Simulation summary

Pd5Se4 in P21/c, I replacing Se (site 1 of 2), sublattice concentration 1/16 | r2SCAN meta-GGA | energy of substitution 0.60 eV
gamma-tellurium dioxide, P replacing O (next to 1 Te), sublattice concentration 1/16 | HSE06 hybrid DFT | calculated largest E_g near the Fermi energy 1.653 eV | calculated HOMO-LUMO energy gap ΔE_HL 1.653 eV | net spin magnetic moment per cell 1 Bohr magnetons | largest on-site spin moment 0.540 Bohr magnetons; vs expt.: undoped TeO2 (α, P41212): optical gap = 3.75 eV
ordered Sr0.5Ca0.5PdGa2Si in C2 | vdW-DF-C09 | electronic density of states near the Fermi level (within about 0.4 eV) 0.322 states/eV per atom
Nb4VC5, film, in (110) orientation,, approx. thickness: 9 Å, orientation: {321} (parent cubic basis), substitution: Ta for outermost Nb | GGA-PBEsol | WF 3.82 eV
Rh7Al in Fm-3m, neutral Rh vacancy (next to 12 Rh), 32-atom simulation cell, Al-rich chemical potentials | GGA-PBEsol (remark: doubtful) | formation energy E_f 2.17 eV
LT-TiPtGe, Mo replacing Ge, sublattice concentration 1/8 | PBEsol+SOC | net spin magnetic moment per cell 1.981 Bohr magnetons | largest on-site spin moment 0.930 Bohr magnetons | largest absolute orbital contribution to an atom's magnetic moment 0.012 Bohr magnetons
Au4Si, film, in (110) orientation,, roughly 8 angstroms thick | HISS+SOC (remark: doubtful: this k-mesh is coarse for a metal) | WF 4.45 eV
RuSeTe in P213, (001) surface plane, 9.2 Å thick | LAK (remark: doubtful: it includes the strain energy of another functional's geometry) | surface energy per unit area 0.74 J/m²